DFT results

According to rev-vdW-DF2, adsorbed SiH<sub>3</sub>CH<sub>3</sub> on the silicon-terminated (111) surface of NiSi<sub>2</sub> already bearing 7.8 CO per square nanometer (slab area 1.15 × 10⁻¹⁴ cm² per cell) (remark: this method missed its lab check on clean surfaces; an adsorbed state may be short-lived; the layer has a lower arrangement that the search missed; the layer is metastable) has a ΔE<sub>ads</sub> (negative for stable adsorption) of -0.39 eV and a change in E<sub>ads</sub> with respect to the pristine surface (positive = less strongly bound) of -0.12 eV. According to DFT (r2SCAN), a Zn atom (bonded to 4 O at 1.93 to 1.98 Å) in amorphous In-Zn oxide (In:Zn = 5:1) (defect-free, quenched sample 7) (remark: such values missed their lab check; a learned potential made the glass) has a C_Q (e²qQ/h) of ⁶⁷Zn of 11.8 MHz and an EFG asymmetry parameter η of 0.50. According to hybrid DFT (HSE06), aluminum-site germanium complexed with aluminum-site calcium in AlN (global-minimum configuration found for each charge state) (remark: the pair may not be bound; not checked against measurements) has a (2-/0) transition level above the valence band of 5.09 eV, a linear pressure coefficient of ε(0/-2) − E<sub>VBM</sub> of 29 meV/GPa and a pressure coefficient of the depth of the (0/-2) charge transition level below the conduction band edge of 15 meV/GPa. At the PBEsol (partly with r2SCAN force constants) + T-matrix and Boltzmann transport level, silicon-site rhenium in beta-SiC (1 × 10^20 defects per cm^3, each with charge +1 and 2 unpaired electrons, no phonon scattering by free carriers) (remark: the same calculation in r2SCAN missed its lab check on dopants that give free carriers; the defect's scattering is probably a little low; leaves out scattering by the defect's spin or reorientation) shows a lattice thermal conductivity at 300 K with a boundary scattering length of 20 nm of 29.5 W m⁻¹ K⁻¹, a lattice thermal conductivity at 300 K with a boundary scattering length of 100 nm of 63.5 W m⁻¹ K⁻¹ and a lattice thermal conductivity at 300 K with a boundary scattering length of 1000 nm of 95.9 W m⁻¹ K⁻¹. At the transition-state theory on rev-vdW-DF2//r2SCAN+rVV10 level, the reaction H2Se(g) → SeH* + H* (dissociative adsorption; SeH goes to the Ga atom and H to the Sb atom) at two bonded surface atoms (bare Ga and bare Sb) on bare GaSb(110) surface (slab model with a 1.58 nm² lateral cell) (remark: r2SCAN+rVV10 missed its lab check on barriers) shows a log rate (base 10, s⁻¹ per free site) with the gas at 1 Torr as the initial state, at 400 °C of 1.2, a log rate (base 10, s⁻¹ per free site) with the gas at 1 Torr as the initial state, at 550 °C of 1.5, a log rate (base 10, s⁻¹ per free site) with the gas at 1 Torr as the initial state, at 700 °C of 1.6, a log10 k (s⁻¹) for barrier crossing from the adsorbed state, 400 °C of 7.1, a log10 k (s⁻¹) for barrier crossing from the adsorbed state, 550 °C of 8.2 and a log10 k (s⁻¹) for barrier crossing from the adsorbed state, 700 °C of 8.9. At the RPBE on r2SCAN geometries level, Cd impurity in Ta<sub>2</sub>C (space group P-3m1) (rich limits from the elemental reference phases or the onset of spontaneous vacancy formation, neglecting secondary compound phases) (remark: not checked against measurements) shows an activation energy for interstitial diffusion at equilibrium under Ta-rich conditions, referenced to the most stable site of 8.03 eV and an activation energy for interstitial diffusion at equilibrium under C-rich conditions, referenced to the most stable site of 9.02 eV. At the HSE06 on r2SCAN geometries level, an O atom (bonded to 1 In, 1 Ga and 1 Zn; 2.61 Å from the defect) at interstitial H (charge -1; as H on metal; nearest metals In at 1.8 Å, In at 2.2 Å, Zn at 2.8 Å, In at 3.2 Å and Ga at 3.4 Å) in amorphous In-Ga-Zn oxide (In:Ga:Zn = 3:2:1) (remark: such values missed their lab check; a learned potential made the glass; usually not the lowest form at this charge) shows an electric quadrupole coupling constant C_Q of the O-17 nucleus of 5.90 MHz. According to PBEsol ΔSCF on r2SCAN+rVV10 geometries, a surface Ta atom (bonded to H and 10 Ta; level with the adsorbate-free surface's top heavy atom; one of 2 alike) beside reacted MgCp2 (split into C10H8Mg (on Ta) and 2 × H (on Ta)) on clean Ta(110) (0.81 nm⁻² coverage) (remark: its lab check passed, but had no case like this; other products may be lower) has a binding energy of the Ta 4f7/2 photoemission line (zero at the Fermi level, calibrated using one measured line) of 21.91 eV and a Ta 4f7/2 BE shift from the substrate signal of 0.35 eV.